formula & system & functional & result \\
\hline
otherwise clean GaN(11-20) & reaction OH* → O* + H* (decomposition of an adsorbed fragment; the group's H moves to a surface N atom that is three or more bonds from its site, and its O atom bonds to a surface Ga atom that is two bonds from its site) at two bonded surface atoms (Ga-OH and N-H), in-plane supercell area of 1.14 nm² & r2SCAN+rVV10 & zero-point correction to the activation barrier (from the start of the path) -0.10 eV; zero-point correction to the reaction energy 0.01 eV \\
Ru(0001) with its terrace covered by 1.0 F per nm² & etch step *RuOF + *F → RuOF2(g) (the Ru is an adatom, and takes F from the terrace), surface area of 1.01 nm² per cell & r2SCAN+rVV10 & zero-point correction to the activation barrier 0.00 eV \\
β-Si3N4(0001) with 6.0 NH2 and 6.0 NH per nm² & etch step (*N)2(*NH)Si(CH3) + HF(g) → (*N)2SiF(CH3)···*NH2 (HF adding across the Si-N back bond (to *NH)), 1.50 nm² cell & r2SCAN+rVV10 & zero-point correction to the activation barrier (from the adsorbed state) 0.05 eV; zero-point correction to the transition-state energy (relative to the separated reactants) 0.11 eV; zero-point correction to the adsorption energy before reaction 0.05 eV; zero-point correction to the reaction energy (from the separated reactants to the product) 0.14 eV \\
Si(110) surface with each topmost Si atom bonded to one H atom & etch step (*Si)(*SiH)2SiH + HCl(g) → (*Si)(*SiH)2SiCl + H2(g) (HCl replacing H), simulation cell of 1.25 nm² & r2SCAN+rVV10 & zero-point correction to the activation barrier (from the adsorbed state) -0.02 eV; zero-point correction to the transition-state energy (relative to the separated reactants) 0.00 eV; zero-point correction to the adsorption energy before reaction 0.02 eV; zero-point correction to the reaction energy (from the separated reactants to the separated products) -0.08 eV \\